RbCdZrF7 in Cmcm by r²SCAN => crystallographic density Dx 4.34 g/cm³, decomposition energy (negative if stable) 2 meV/atom, cohesive energy per atom 4.80 eV atom⁻¹
Zr2Te4O11Br2 in P-1 by r2SCAN+rVV10 => crystallographic density Dx 5.16 g/cm³, decomposition energy (negative if stable) -22 meV/atom, cohesive energy per atom 4.87 eV atom⁻¹
Sn2(SO4)F2 in P2 by r2SCAN+rVV10 => crystallographic density Dx 4.53 g/cm³, cohesive energy per atom 4.33 eV atom⁻¹
elpasolite K2NaScF6 in Fm-3m by r²SCAN => crystallographic density Dx 2.88 g/cm³, decomposition energy (negative if stable) -27 meV/atom, cohesive energy per atom 4.79 eV atom⁻¹
YbZr3Ag2 in P4/mmm by PBE => crystallographic density Dx 8.16 g/cm³, decomposition energy (negative if stable) 45 meV/atom, cohesive energy per atom 4.35 eV atom⁻¹, N(EF) 0.99 per eV per atom
TlAgTeO3 in Iba2 by r2SCAN+rVV10 => crystallographic density Dx 7.78 g/cm³, decomposition energy (negative if stable) 44 meV/atom, cohesive energy per atom 3.61 eV atom⁻¹
Li2NiP2 in I-4m2 by r²SCAN => crystallographic density Dx 3.34 g/cm³, cohesive energy per atom 3.50 eV atom⁻¹, N(EF) 0.338 per eV per atom
GeCl2 in Pbcn by rev-vdW-DF2 => crystallographic density Dx 2.85 g/cm³, decomposition energy (negative if stable) 12 meV/atom